Simulation summary

When rhombohedral AuCaPdZn [R3m, rhombohedral] (using the CaPdCuZn cell parameters) is calculated with vdW-DF, the calculated bandgap energy is 0.00 eV.
When tetragonal ordered Si0.5Ge0.1Sn0.4 [I-4m2, tetragonal] (under an applied pressure of 4 GPa) is calculated with hybrid DFT (HSE06), the volumetric strain is -5.098 %.
When cubic AgFr2I6Mo [Fm-3m, cubic] is calculated with DFT-PBEsol, the volume per atom is 38.0 Å^3/atom.
We ran PET-OMat-S (machine-learned potential) on orthorhombic CaIn2S4 [Cccm, orthorhombic] and found that its lowest optical phonon frequency at Γ (imaginary shown as negative) is 40.84 cm-1, its isotropic average of the lattice thermal conductivity tensor at 300 K is 1.127 W/(m K) and its average κ_L at 300 K (isotopically pure) is 1.131 W/(m K).
When monoclinic Se3Ti [P2_1/m, monoclinic] is calculated with rVV10, the lowest optical phonon frequency at Γ (imaginary shown as negative) is 39.70 cm-1.
When tetragonal HfIr [P4/mmm, tetragonal] is calculated with DFT (r2SCAN), the volume per atom is 17.3 Å^3/atom.
We ran DFT (r2SCAN) on orthorhombic Al2CoY [Cmcm, orthorhombic] (uniaxial strain ∥ [100]: +0.5%) and found that its density of states N(E) averaged over approximately E_F ± 0.2 eV is 0.722 states/eV per atom, its E(ε) − E(0) is 0.196 meV atom⁻¹ and its uniaxial stress (tension positive) is 0.616 GPa.
We ran DFT (r2SCAN) on monoclinic InNi4Sb [C2/m, monoclinic] (using the Ni4AgSb cell parameters) and found that its calculated bandgap energy is 0.00 eV.
When orthorhombic ordered Ga0.5Al0.5P0.5Sb0.5 [Pmm2, orthorhombic] (+3% equibiaxial strain in (010)) is calculated with DFT-PBEsol (remark: doubtful: it relaxed to a cell whose proportions differ from the given one's by over 8%), the E(ε) − E(0) is 17.47 meV atom⁻¹ and the mean biaxial stress (tension positive) is 3.708 GPa.
We ran rVV10 on trigonal HfPtS4 [P-3m1, trigonal] (-1% equibiaxial strain in (0001)) (remark: without LO-TO splitting) and found that its ω_max(Γ) is 328 cm-1.
When tetragonal Mn2OSe [I-42d, tetragonal] is calculated with PET-OMat-S (machine-learned potential) (remark: not the ground state), the Hill-averaged shear modulus G_H is 14.93 GPa, the Young's modulus (Voigt–Reuss–Hill average) is 41.84 GPa, the c11 is 86.91 GPa, the c12 is 65.70 GPa, the c13 is 67.21 GPa and the c33 is 70.26 GPa.
When TiNiCuAl [F-43m] is calculated with DFT (r2SCAN), the volume per atom is 12.9 Å^3/atom.